crystal, case, method, remark, bond length O-V [Å], height above the adsorbate-free surface's top heavy atom [Å]
amorphous SiO2 with 4.1 OH groups/nm², "O atom (in C3H7O2V; bonded to V) of the adsorbed product of the step O-H* + O-VO(OiPr)2* → (O)2VO(OiPr)* + iPrOH (earlier: VO(OiPr)3 binds at O-H and loses OiPr as iPrOH), surface concentration Γ = 0.69 nm⁻²", r2SCAN+rVV10, "one small patch, and a learned potential made the glass; the surface is metastable, as it has a lower form; the product may have lower forms", 1.57, 1.9